Relaxed structures from a DFT study of the ligand transfer F* + AlCl(CH3)2 → CH3* + AlFCl(CH3), which hands CH3 to a top Zr atom (originally bonded to 5 F and 3 O; already with 2 CH3 in place of as many F) on fluorinated monoclinic ZrO2(-111), with 18.0 F per nm²

They can include metastable forms and reference structures, such as a clean host or a free molecule. Learned potentials proposed many of the starting structures, and made any amorphous part.

A slab (C2F46H6O48Zr36), relaxed in r2SCAN+rVV10 with the first 48 atoms held:
138
Lattice="11.9703 0 0 -4.9808 11.1149 0 0 0 27.5" pbc="T T F"
F 9.416 1.998 6.005
F 3.769 5.708 6.004
F -1.879 9.416 6
F 6.556 1.361 6.582
F 0.907 5.067 6.582
F 7.224 8.771 6.582
F 2.499 2.951 6.812
F 8.819 6.657 6.812
F 3.168 10.36 6.813
F -0.054 2.424 6.918
F 6.268 6.127 6.92
F 0.618 9.832 6.919
F 1.662 0.015 7.116
F 7.983 3.722 7.116
F 2.332 7.427 7.116
F 10.669 0.321 7.457
F 5.018 4.027 7.456
F -0.633 7.733 7.457
Zr 9.733 2.516 7.792
Zr 4.082 6.221 7.793
Zr -1.568 9.925 7.79
O 4.276 0.652 7.855
O -1.375 4.358 7.854
O 4.945 8.062 7.856
Zr 6.382 0.217 8.083
Zr 0.73 3.923 8.081
Zr 7.05 7.628 8.082
Zr 3.832 2.529 8.253
Zr -1.818 6.235 8.253
Zr 4.502 9.94 8.254
F 8.421 0.907 8.529
F 2.77 4.612 8.528
F -2.88 8.319 8.529
Zr 0.496 0.382 8.725
Zr 6.815 4.087 8.724
Zr 1.165 7.793 8.724
F 1.828 2.098 8.913
F 8.149 5.802 8.914
F 2.499 9.507 8.915
O 5.924 2.207 8.965
O 0.273 5.912 8.964
O 6.593 9.617 8.966
O -0.662 2.122 9.224
O 5.658 5.827 9.225
O 0.008 9.533 9.225
O 8.57 3.279 9.473
O 2.92 6.984 9.473
O -2.73 10.69 9.473
O 3.851 2.97 10.205
O -1.796 6.666 10.199
O 4.522 10.369 10.192
O 6.655 0.253 10.519
O 1.009 3.954 10.533
O 7.331 7.639 10.508
O 0.224 0.288 10.84
O 6.548 3.995 10.842
O 0.889 7.695 10.84
Zr -0.086 5.723 11.128
Zr 6.239 9.423 11.115
Zr 5.537 2.036 11.156
O 4.242 0.462 11.298
Zr -0.28 2.365 11.344
O -1.408 4.168 11.331
Zr 6.029 6.064 11.326
O 4.924 7.87 11.304
Zr 0.386 9.785 11.344
Zr 8.608 3.535 11.542
O 4.062 5.45 11.547
Zr 2.953 7.259 11.543
Zr -2.693 10.947 11.547
O 9.711 1.736 11.565
O -1.566 9.14 11.589
Zr 8.42 0.165 11.726
Zr -2.876 7.581 11.746
Zr 2.798 3.877 11.774
O 1.79 1.901 12.022
O 8.105 5.603 12.041
O 2.426 9.324 12.028
O 7.308 1.971 12.395
O 1.674 5.674 12.397
O -3.977 9.354 12.357
O 4.504 2.94 12.721
O -1.182 6.618 12.682
O 5.171 10.328 12.655
O -0.255 2.621 13.39
O 6.042 6.275 13.393
O 0.454 10.167 13.419
O 3.325 7.546 13.64
O 2.64 0.06 13.665
O 8.877 3.747 13.731
O 2.375 3.689 13.908
O -3.255 7.387 13.903
F 0.81 7.569 13.932
O 3.126 11.079 13.853
F 0.184 0.084 13.961
Zr 1.479 1.817 14.12
Zr 7.784 5.533 14.132
Zr 2.169 9.258 14.169
F 6.455 3.77 14.348
F 6.234 8.657 14.345
F -0.11 4.972 14.382
F 5.559 1.428 14.622
Zr -1.173 7.065 14.616
Zr 5.187 10.747 14.597
Zr 7.717 1.958 14.699
Zr 1.931 5.73 14.739
Zr 4.38 3.395 14.755
Zr -3.679 9.382 14.787
O 9.785 1.519 14.946
O 4.005 5.337 14.903
O -1.573 8.957 14.958
Zr 4.878 7.129 15.114
Zr -0.748 10.824 15.127
Zr -1.431 3.389 15.178
F 3.201 1.817 15.429
F -2.357 5.553 15.423
F 3.982 9.291 15.442
F 0.356 2.206 15.768
F 6.678 6.018 15.766
F 0.974 9.573 15.767
F 2.677 7.247 15.92
F 0.185 6.656 16.048
F 6.527 10.314 16.05
F -2.886 10.809 16.01
F 7.488 0.729 16.182
F 1.902 4.574 16.264
F 8.162 8.225 16.294
F 5.098 3.29 16.532
C 8.243 3.287 16.545
H 7.164 3.09 16.684
H 8.328 4.345 16.789
F 4.528 0.162 16.933
F 5.107 7.543 16.941
C -0.961 3.912 17.283
H 8.708 2.726 17.355
H 0.071 4.256 17.36
H -1.02 2.972 17.846
H -1.62 4.638 17.759

A slab (AlC4ClF46H12O48Zr36), relaxed in r2SCAN+rVV10 with the first 48 atoms held:
148
Lattice="11.9703 0 0 -4.9808 11.1149 0 0 0 27.5" pbc="T T F"
F 9.416 1.998 6.005
F 3.769 5.708 6.004
F -1.879 9.416 6
F 6.556 1.361 6.582
F 0.907 5.067 6.582
F 7.224 8.771 6.582
F 2.499 2.951 6.812
F 8.819 6.657 6.812
F 3.168 10.36 6.813
F -0.054 2.424 6.918
F 6.268 6.127 6.92
F 0.618 9.832 6.919
F 1.662 0.015 7.116
F 7.983 3.722 7.116
F 2.332 7.427 7.116
F 10.669 0.321 7.457
F 5.018 4.027 7.456
F -0.633 7.733 7.457
Zr 9.733 2.516 7.792
Zr 4.082 6.221 7.793
Zr -1.568 9.925 7.79
O 4.276 0.652 7.855
O -1.375 4.358 7.854
O 4.945 8.062 7.856
Zr 6.382 0.217 8.083
Zr 0.73 3.923 8.081
Zr 7.05 7.628 8.082
Zr 3.832 2.529 8.253
Zr -1.818 6.235 8.253
Zr 4.502 9.94 8.254
F 8.421 0.907 8.529
F 2.77 4.612 8.528
F -2.88 8.319 8.529
Zr 0.496 0.382 8.725
Zr 6.815 4.087 8.724
Zr 1.165 7.793 8.724
F 1.828 2.098 8.913
F 8.149 5.802 8.914
F 2.499 9.507 8.915
O 5.924 2.207 8.965
O 0.273 5.912 8.964
O 6.593 9.617 8.966
O -0.662 2.122 9.224
O 5.658 5.827 9.225
O 0.008 9.533 9.225
O 8.57 3.279 9.473
O 2.92 6.984 9.473
O -2.73 10.69 9.473
O 3.855 2.963 10.197
O -1.796 6.667 10.194
O 4.523 10.377 10.212
O 6.669 0.253 10.545
O 1.005 3.946 10.514
O 7.322 7.652 10.517
O 0.221 0.288 10.845
O 6.55 3.995 10.838
O 0.891 7.698 10.837
Zr -0.084 5.716 11.12
Zr 5.546 2.033 11.155
Zr 6.217 9.441 11.16
O 4.243 0.467 11.305
Zr -0.279 2.368 11.34
O -1.412 4.171 11.31
Zr 6.031 6.07 11.308
O 4.917 7.87 11.316
Zr 0.394 9.791 11.34
Zr 8.611 3.541 11.539
O 4.066 5.448 11.528
Zr 2.948 7.24 11.527
Zr -2.692 10.948 11.546
O 9.718 1.742 11.574
O -1.562 9.145 11.577
Zr -2.867 7.585 11.734
Zr 8.453 0.164 11.783
Zr 2.799 3.876 11.758
O 1.794 1.901 12.019
O 8.086 5.611 12.038
O 2.452 9.308 12.029
O 7.323 1.978 12.407
O 1.67 5.656 12.371
O -3.965 9.362 12.364
O 4.503 2.967 12.693
O -1.168 6.609 12.673
O 5.143 10.306 12.74
O -0.243 2.676 13.378
O 6.034 6.305 13.388
O 0.47 10.161 13.398
O 3.293 7.435 13.639
O 2.611 0.051 13.691
O 8.887 3.799 13.719
F 0.152 0.132 13.917
O 2.384 3.698 13.898
O -3.231 7.381 13.865
F 0.837 7.552 13.918
O 3.107 11.082 13.933
Zr 1.467 1.832 14.109
Zr 7.799 5.553 14.131
Zr 2.173 9.259 14.119
F 6.456 3.79 14.316
F -0.086 4.985 14.402
F 6.299 8.636 14.367
F 5.483 1.427 14.484
Zr -1.139 7.053 14.61
Zr 7.711 1.982 14.675
Zr 4.381 3.357 14.736
Zr 1.97 5.725 14.738
Zr -3.595 9.382 14.737
Zr 5.242 10.766 14.764
O 9.769 1.547 14.86
O 4.063 5.305 14.895
O -1.481 8.95 14.858
Zr 4.897 7.102 15.016
Zr -1.431 3.408 15.178
Zr -0.708 10.832 15.156
F 4.025 9.139 15.258
F 3.167 1.818 15.446
F -2.352 5.573 15.427
F 0.315 2.148 15.757
F 6.647 6.035 15.77
F 1.029 9.571 15.756
F 0.268 6.672 16.034
F 2.833 7.145 15.996
F 6.848 10.259 15.983
F -2.696 10.702 16.067
F 7.191 0.931 16.178
F -3.613 8.15 16.228
F 1.968 4.548 16.255
F 5.154 3.238 16.491
C 8.321 3.315 16.537
H 7.223 3.297 16.629
F 4.633 0.206 16.937
H 8.575 4.324 16.851
F 5.293 7.821 16.921
H 8.658 2.639 17.324
C -0.897 3.927 17.271
H 0.166 4.156 17.347
Cl 4.558 10.9 17.399
H -1.471 4.721 17.75
H -1.063 2.998 17.833
H 2.521 8.365 18.425
Al 5.026 8.876 18.409
H 7.522 9.376 18.572
C 3.339 8.268 19.144
C 6.757 9.014 19.263
H 3.379 7.218 19.448
H 7.095 8.046 19.645
H 3.056 8.846 20.028
H 6.733 9.701 20.113

A slab (AlC4ClF46H12O48Zr36), relaxed in r2SCAN+rVV10 with the first 48 atoms held:
148
Lattice="11.9703 0 0 -4.9808 11.1149 0 0 0 27.5" pbc="T T F"
F 9.416 1.998 6.005
F 3.769 5.708 6.004
F -1.879 9.416 6
F 6.556 1.361 6.582
F 0.907 5.067 6.582
F 7.224 8.771 6.582
F 2.499 2.951 6.812
F 8.819 6.657 6.812
F 3.168 10.36 6.813
F -0.054 2.424 6.918
F 6.268 6.127 6.92
F 0.618 9.832 6.919
F 1.662 0.015 7.116
F 7.983 3.722 7.116
F 2.332 7.427 7.116
F 10.669 0.321 7.457
F 5.018 4.027 7.456
F -0.633 7.733 7.457
Zr 9.733 2.516 7.792
Zr 4.082 6.221 7.793
Zr -1.568 9.925 7.79
O 4.276 0.652 7.855
O -1.375 4.358 7.854
O 4.945 8.062 7.856
Zr 6.382 0.217 8.083
Zr 0.73 3.923 8.081
Zr 7.05 7.628 8.082
Zr 3.832 2.529 8.253
Zr -1.818 6.235 8.253
Zr 4.502 9.94 8.254
F 8.421 0.907 8.529
F 2.77 4.612 8.528
F -2.88 8.319 8.529
Zr 0.496 0.382 8.725
Zr 6.815 4.087 8.724
Zr 1.165 7.793 8.724
F 1.828 2.098 8.913
F 8.149 5.802 8.914
F 2.499 9.507 8.915
O 5.924 2.207 8.965
O 0.273 5.912 8.964
O 6.593 9.617 8.966
O -0.662 2.122 9.224
O 5.658 5.827 9.225
O 0.008 9.533 9.225
O 8.57 3.279 9.473
O 2.92 6.984 9.473
O -2.73 10.69 9.473
O 3.851 2.971 10.204
O -1.797 6.663 10.202
O 4.522 10.372 10.192
O 6.654 0.254 10.519
O 1.008 3.955 10.534
O 7.333 7.637 10.507
O 0.224 0.288 10.84
O 6.549 3.997 10.841
O 0.889 7.694 10.839
Zr -0.085 5.721 11.129
Zr 6.24 9.424 11.116
Zr 5.537 2.036 11.156
O 4.243 0.462 11.299
Zr -0.28 2.365 11.347
O -1.408 4.17 11.334
Zr 6.029 6.065 11.315
O 4.924 7.87 11.29
Zr 0.386 9.786 11.343
Zr 8.608 3.535 11.546
O 4.063 5.452 11.544
Zr 2.952 7.258 11.534
Zr -2.693 10.947 11.55
O 9.709 1.738 11.565
O -1.564 9.139 11.589
Zr 8.421 0.166 11.727
Zr -2.874 7.581 11.749
Zr 2.798 3.878 11.777
O 1.791 1.901 12.022
O 2.424 9.324 12.025
O 8.095 5.604 12.052
O 7.308 1.973 12.395
O 1.678 5.675 12.4
O -3.975 9.352 12.353
O 4.501 2.943 12.719
O -1.174 6.621 12.687
O 5.168 10.328 12.658
O -0.26 2.615 13.39
O 6.032 6.289 13.389
O 0.457 10.164 13.421
O 3.361 7.564 13.62
O 2.642 0.061 13.667
O 8.877 3.754 13.736
O 2.369 3.685 13.912
O -3.251 7.382 13.901
F 0.83 7.56 13.935
O 3.125 11.08 13.854
F 0.186 0.082 13.951
Zr 1.472 1.813 14.121
Zr 7.79 5.531 14.143
Zr 2.17 9.266 14.166
F 6.451 3.774 14.339
F 6.238 8.656 14.33
F -0.115 4.959 14.387
F 5.55 1.429 14.608
Zr -1.164 7.061 14.621
Zr 5.193 10.747 14.603
Zr 7.713 1.959 14.706
Zr 4.377 3.381 14.756
Zr 1.917 5.706 14.764
Zr -3.676 9.375 14.797
O 4.005 5.33 14.884
O 9.779 1.514 14.955
Zr 4.874 7.114 15.027
O -1.563 8.948 14.959
Zr -0.747 10.82 15.137
Zr -1.439 3.383 15.205
F 3.193 1.813 15.434
F -2.358 5.558 15.429
F 3.99 9.283 15.432
F 0.35 2.198 15.771
F 6.643 6.018 15.753
F 0.98 9.56 15.767
F 2.718 7.231 15.907
F 0.22 6.637 16.041
F 6.561 10.3 16.03
F -2.863 10.793 16.019
F 7.462 0.728 16.176
F 1.92 4.544 16.276
F 8.16 8.203 16.281
F 5.105 3.293 16.524
C 8.247 3.287 16.549
H 7.165 3.098 16.683
H 8.332 4.342 16.812
F 4.56 0.184 16.926
F 5.158 7.614 16.922
C -0.96 3.919 17.295
H 8.696 2.715 17.361
H 0.075 4.251 17.379
H -1.613 4.648 17.776
H -1.029 2.977 17.857
H 3.987 10.169 18.162
H 5.724 10.333 18.501
H 3.667 5.692 18.736
H 2.547 7.058 18.743
Al 4.984 7.891 18.819
C 4.801 9.841 18.821
C 3.488 6.686 19.161
Cl 6.912 7.131 19.387
H 4.562 10.229 19.815
H 3.321 6.535 20.232

A slab (AlC4ClF46H12O48Zr36), relaxed in r2SCAN+rVV10 with the first 48 atoms held:
148
Lattice="11.9703 0 0 -4.9808 11.1149 0 0 0 27.5" pbc="T T F"
F 9.416 1.998 6.005
F 3.769 5.708 6.004
F -1.879 9.416 6
F 6.556 1.361 6.582
F 0.907 5.067 6.582
F 7.224 8.771 6.582
F 2.499 2.951 6.812
F 8.819 6.657 6.812
F 3.168 10.36 6.813
F -0.054 2.424 6.918
F 6.268 6.127 6.92
F 0.618 9.832 6.919
F 1.662 0.015 7.116
F 7.983 3.722 7.116
F 2.332 7.427 7.116
F 10.669 0.321 7.457
F 5.018 4.027 7.456
F -0.633 7.733 7.457
Zr 9.733 2.516 7.792
Zr 4.082 6.221 7.793
Zr -1.568 9.925 7.79
O 4.276 0.652 7.855
O -1.375 4.358 7.854
O 4.945 8.062 7.856
Zr 6.382 0.217 8.083
Zr 0.73 3.923 8.081
Zr 7.05 7.628 8.082
Zr 3.832 2.529 8.253
Zr -1.818 6.235 8.253
Zr 4.502 9.94 8.254
F 8.421 0.907 8.529
F 2.77 4.612 8.528
F -2.88 8.319 8.529
Zr 0.496 0.382 8.725
Zr 6.815 4.087 8.724
Zr 1.165 7.793 8.724
F 1.828 2.098 8.913
F 8.149 5.802 8.914
F 2.499 9.507 8.915
O 5.924 2.207 8.965
O 0.273 5.912 8.964
O 6.593 9.617 8.966
O -0.662 2.122 9.224
O 5.658 5.827 9.225
O 0.008 9.533 9.225
O 8.57 3.279 9.473
O 2.92 6.984 9.473
O -2.73 10.69 9.473
O 3.851 2.971 10.203
O -1.797 6.663 10.201
O 4.522 10.371 10.194
O 6.655 0.253 10.52
O 1.007 3.954 10.532
O 7.332 7.638 10.507
O 0.223 0.288 10.84
O 6.549 3.996 10.84
O 0.889 7.694 10.838
Zr -0.085 5.721 11.128
Zr 6.24 9.424 11.117
Zr 5.536 2.036 11.156
O 4.243 0.462 11.3
Zr -0.281 2.365 11.347
O -1.409 4.17 11.331
Zr 6.029 6.065 11.317
O 4.924 7.87 11.295
Zr 0.386 9.785 11.343
Zr 8.608 3.536 11.545
O 4.062 5.452 11.541
Zr 2.951 7.256 11.535
O 9.709 1.738 11.565
O -1.564 9.14 11.587
Zr -2.694 10.947 11.55
Zr 8.422 0.166 11.729
Zr -2.873 7.581 11.749
Zr 2.796 3.878 11.774
O 1.79 1.902 12.021
O 2.427 9.321 12.026
O 8.094 5.604 12.051
O 7.309 1.973 12.395
O 1.676 5.673 12.397
O -3.974 9.352 12.353
O 4.501 2.947 12.715
O -1.174 6.62 12.686
O 5.168 10.328 12.661
O -0.261 2.617 13.39
O 6.03 6.286 13.392
O 0.459 10.163 13.419
O 3.352 7.548 13.625
O 2.641 0.063 13.668
O 8.878 3.757 13.734
F 0.186 0.086 13.943
O 2.371 3.688 13.91
O -3.25 7.381 13.897
F 0.83 7.559 13.934
O 3.126 11.079 13.857
Zr 1.472 1.816 14.12
Zr 7.789 5.533 14.142
Zr 2.17 9.264 14.162
F 6.452 3.775 14.338
F 6.241 8.648 14.33
F -0.114 4.961 14.391
F 5.541 1.429 14.589
Zr -1.163 7.058 14.621
Zr 5.199 10.746 14.606
Zr 7.711 1.958 14.7
Zr 4.378 3.378 14.753
Zr 1.923 5.709 14.761
Zr -3.671 9.373 14.797
O 4.01 5.328 14.895
O 9.775 1.51 14.955
Zr 4.873 7.114 15.038
O -1.557 8.947 14.95
Zr -0.744 10.82 15.137
Zr -1.441 3.382 15.204
F 3.19 1.816 15.436
F -2.359 5.558 15.431
F 3.997 9.271 15.416
F 0.347 2.192 15.77
F 6.643 6.022 15.758
F 0.984 9.558 15.766
F 2.728 7.226 15.917
F 0.223 6.641 16.041
F 6.59 10.289 16.018
F -2.848 10.784 16.023
F 7.421 0.743 16.17
F 1.92 4.547 16.274
F 8.181 8.19 16.275
F 5.116 3.28 16.518
C 8.256 3.286 16.548
H 7.173 3.107 16.672
H 8.354 4.338 16.816
F 4.57 0.189 16.923
F 5.161 7.63 16.935
C -0.955 3.916 17.294
H 8.696 2.702 17.358
H 0.082 4.239 17.381
H -1.603 4.649 17.776
H -1.034 2.973 17.852
H 3.559 10.283 17.871
H 5.297 10.651 18.033
C 4.454 10.113 18.478
H 2.513 7.147 18.742
Al 4.853 8.21 18.752
H 3.741 5.91 19.023
C 3.46 6.943 19.252
H 4.259 10.599 19.439
Cl 6.819 7.816 19.505
H 3.254 6.975 20.326

A slab (C3F45H9O48Zr36), relaxed in r2SCAN+rVV10 with the first 48 atoms held:
141
Lattice="11.9703 0 0 -4.9808 11.1149 0 0 0 27.5" pbc="T T F"
F 9.416 1.998 6.005
F 3.769 5.708 6.004
F -1.879 9.416 6
F 6.556 1.361 6.582
F 0.907 5.067 6.582
F 7.224 8.771 6.582
F 2.499 2.951 6.812
F 8.819 6.657 6.812
F 3.168 10.36 6.813
F -0.054 2.424 6.918
F 6.268 6.127 6.92
F 0.618 9.832 6.919
F 1.662 0.015 7.116
F 7.983 3.722 7.116
F 2.332 7.427 7.116
F 10.669 0.321 7.457
F 5.018 4.027 7.456
F -0.633 7.733 7.457
Zr 9.733 2.516 7.792
Zr 4.082 6.221 7.793
Zr -1.568 9.925 7.79
O 4.276 0.652 7.855
O -1.375 4.358 7.854
O 4.945 8.062 7.856
Zr 6.382 0.217 8.083
Zr 0.73 3.923 8.081
Zr 7.05 7.628 8.082
Zr 3.832 2.529 8.253
Zr -1.818 6.235 8.253
Zr 4.502 9.94 8.254
F 8.421 0.907 8.529
F 2.77 4.612 8.528
F -2.88 8.319 8.529
Zr 0.496 0.382 8.725
Zr 6.815 4.087 8.724
Zr 1.165 7.793 8.724
F 1.828 2.098 8.913
F 8.149 5.802 8.914
F 2.499 9.507 8.915
O 5.924 2.207 8.965
O 0.273 5.912 8.964
O 6.593 9.617 8.966
O -0.662 2.122 9.224
O 5.658 5.827 9.225
O 0.008 9.533 9.225
O 8.57 3.279 9.473
O 2.92 6.984 9.473
O -2.73 10.69 9.473
O 3.825 2.973 10.214
O -1.8 6.611 10.209
O 4.529 10.395 10.162
O 6.587 0.252 10.488
O 0.988 3.925 10.535
O 7.36 7.647 10.494
O 0.24 0.275 10.799
O 6.536 4.009 10.845
O 0.887 7.698 10.845
Zr -0.064 5.698 11.134
Zr 6.245 9.404 11.075
Zr 5.497 2.06 11.17
O 4.929 7.871 11.196
Zr -0.327 2.291 11.321
Zr 6.031 6.072 11.32
O 4.208 0.475 11.388
Zr 0.37 9.783 11.377
O 9.656 1.737 11.517
O -1.353 4.102 11.534
Zr 2.962 7.273 11.539
Zr 8.356 0.175 11.646
Zr 8.581 3.55 11.586
O 4.08 5.464 11.564
O -1.592 9.163 11.604
Zr -2.716 10.964 11.557
Zr -2.87 7.568 11.739
Zr 2.786 3.889 11.812
O 8.114 5.629 12.029
O 2.42 9.362 12.006
O 1.752 1.954 12.102
O 7.25 1.98 12.351
O 1.71 5.68 12.376
O -4.007 9.385 12.383
O -1.144 6.637 12.641
O 5.136 10.295 12.556
O 4.463 2.984 12.748
O -0.371 1.367 13.309
O 6.094 6.423 13.38
O 0.527 10.206 13.453
O 3.489 7.714 13.554
O 8.646 3.74 13.709
O 2.462 0.002 13.765
O 8.183 0.098 13.78
O -3.198 7.374 13.882
F 0.915 7.57 13.949
O 2.267 3.642 13.978
Zr 1.373 1.742 14.191
Zr 7.789 5.524 14.156
Zr 2.291 9.311 14.179
F -0.019 5.006 14.299
Zr 5.355 11.048 14.32
F 6.352 3.818 14.476
F 6.334 8.907 14.502
F 5.485 1.475 14.606
Zr -1.121 6.9 14.595
Zr 7.724 2.024 14.663
Zr -3.447 9.308 14.731
Zr 4.285 3.396 14.811
O 3.986 5.383 14.819
Zr 1.895 5.696 14.834
O -1.395 8.85 14.867
Zr 4.918 7.214 15.031
O 9.707 1.658 15.098
Zr -0.62 10.782 15.235
F 4.134 9.54 15.342
F -4.718 11.048 15.295
F 3.138 1.746 15.479
F -2.464 5.609 15.487
F 0.208 2.5 15.792
F 6.66 6.045 15.77
F 2.732 7.384 15.8
F 1.072 9.562 15.798
F 7.36 0.809 16.143
F 0.279 6.607 16.069
F -2.483 10.527 16.197
F 8.121 8.344 16.328
F 2.014 4.589 16.393
F 4.957 3.338 16.61
Zr 10.296 2.743 16.808
H 7.018 3.449 16.828
C 8.097 3.282 16.882
F 5.115 7.674 16.864
F 4.795 0.26 16.97
H 8.5 4.254 17.223
H 8.17 2.565 17.729
C -0.906 4.493 17.91
H 0.184 4.567 17.87
H -1.318 5.501 17.879
H 9.671 0.298 18.018
H 11.429 0.571 18.033
C 10.451 1.047 18.192
H -1.162 4.077 18.907
H 10.404 1.345 19.244
